Computed values

formula; system; method; remark; result
gaseous Ti2(OiPr)4Cl4; from the crystal with space group P21/c, 2 formula units per primitive cell; rev-vdW-DF2; -; "dipole moment 0.00 D; lowest harmonic wavenumber 11 cm-1; mean Ti-Cl bond length 2.256 Å; mean Ti-O bond length 1.941 Å; mean bridged Ti-Ti distance 3.250 Å"
gaseous SbF3; from the crystal with space group Ama2, 2 formula units per primitive cell; rev-vdW-DF2; the crystal's bond lengths may be wrong, to judge by measurements; "dipole moment 3.85 D; lowest harmonic wavenumber 184 cm-1; mean Sb-F bond length 1.916 Å"
gaseous GaBC10H20O, the monomer of Ga2(C8H14BO)2(Me)4 (C8H14BO has SMILES [O-]B1C2CCCC1CCC2); from the crystal with space group Ibam, 2 formula units per primitive cell; rev-vdW-DF2; -; dipole moment 2.30 D
free pair of neutral manganese and yttrium atoms; lowest-energy state found, μ > 0 for Y(δ+) polarity; scalar-relativistic r2SCAN; -; "dipole moment (0.25 Å apart) 4.40 D; dipole moment (0.3 Å apart) 2.82 D; dipole moment (0.35 Å apart) 2.85 D; dipole moment (0.4 Å apart) 2.47 D; dipole moment (0.45 Å apart) 1.55 D; dipole moment (0.5 Å apart) -1.07 D"